{"compound": "Na2TiV2Se6", "space_group": "P-1", "method": "r2SCAN shifted to the HSE06 gap", "theoretical onset above band gap [eV]": 0.02, "onset of direct absorption at 10 per μm [eV]": 0.88, "direct absorption at 589 nm [per μm]": 23, "efficiency of an ideal solar cell 0.5 μm thick by direct absorption [%]": 22.2}
{"compound": "PbNb(PO4)2", "space_group": "C2/m", "method": "r2SCAN shifted to the HSE06 gap", "theoretical onset above band gap [eV]": 0.63, "onset of direct absorption at 10 per μm [eV]": 3.40, "direct absorption at 589 nm [per μm]": 0.00, "efficiency of an ideal solar cell 0.5 μm thick by direct absorption [%]": 5.1}